DFT results

ZnCd2Al2Te6 (P1) by r2SCAN+SOC (remark: doubtful: it includes the strain energy of another functional's geometry) -> formation energy per atom -0.54 eV per atom
Nb₄B₂SnS (P-6m2, no. 187) by GGA-PBEsol -> formation energy per atom -0.76 eV per atom
Cu₂NiSc₃ (Cmmm, no. 65) by r²SCAN -> formation energy per atom -0.35 eV per atom
CuAg₃ (P6₃/mmc, no. 194) by PET-MAD-S 1.6 (machine-learned potential) -> formation energy per atom 0.09 eV per atom
BiSbSSe₂ (P3m1, no. 156) by RPA@r2SCAN -> formation energy per atom -0.34 eV per atom
Ga₂Ni₄AgCo (I4/mmm, no. 139) by r2SCAN+rVV10 -> formation energy per atom -0.11 eV per atom
CsNO₂ (Imm2, no. 44) by GGA-PBEsol -> formation energy per atom -1.01 eV per atom [lab value: CsNO2 (Pm-3m): formation enthalpy -85 kcal/mol, or -0.921 eV/atom (298 K)]
Ni₂TaHfGe₄ (P4mm, no. 99) by r2SCAN+rVV10 (remark: doubtful: it includes the strain energy of another functional's geometry) -> formation energy per atom -0.41 eV per atom
Au₃Na₂KSbP (R3m, no. 160) by PET-OMat-S+D3(BJ) (machine-learned potential) -> formation energy per atom -0.40 eV per atom
W₃NiTiHf (R3m, no. 160) by WC (remark: doubtful: it includes the strain energy of another functional's geometry) -> formation energy per atom -0.04 eV per atom
Pb2NiF6 (P-3) by r2SCAN+rVV10 -> formation energy per atom -2.50 eV per atom
AgYOS (R-3m, no. 166) by LDA (remark: doubtful: it includes the strain energy of another functional's geometry) -> formation energy per atom -2.18 eV per atom